First-principles data

compound; system; method; remark; result
N diffusion along the coincidence interface of Cu(111) with N-terminated wurtzite AlN(000-1); matched at 13:9 surface cells, rotated by 13.9°, AlN strained by -2.2% and -2.2%; r²SCAN; "this method missed its lab check; an idealized interface; the cell's two interfaces act on each other across the thin layer"; "N_i migration barrier, [-101] direction 0.54 eV; N_i migration barrier, [1-21] direction 0.54 eV"
N diffusion along the coincidence interface of Mo(110) with N-terminated wurtzite AlN(000-1); matched at 6:5 surface cells, rotated by 19.5°, AlN strained by 1.4% and -0.6%; RPBE; "the same calculation in r2SCAN missed its lab check; an idealized interface"; "N_i migration barrier, [-111] direction 1.78 eV; N_i migration barrier, [1-12] direction 1.84 eV"
N diffusion along the Ir Σ5(001) twist GB (fcc); -; r²SCAN; this method missed its lab check; "N_i migration barrier, [310] direction 1.78 eV; N_i migration barrier, [-130] direction 1.78 eV"
N diffusion along the coincidence interface of Rh(111) with N-terminated wurtzite AlN(000-1); matched at 4:3 surface cells, rotated by 30°, AlN strained by -0.1% and -0.1%; r²SCAN; "this method missed its lab check; an idealized interface"; "N_i migration barrier, [-101] direction 0.95 eV; N_i migration barrier, [1-21] direction 0.95 eV"